## amorphous InGaZnO4 (cooled at 270 K/ps), O atom (bonded to 2 In and 1 Ga at 1.86 to 2.26 Å), defect-free, quenched sample 5
r²SCAN with semicore states results
remark: such values missed their lab check; a learned potential made the glass
quadrupole coupling C_Q of ¹⁷O: 5.24 MHz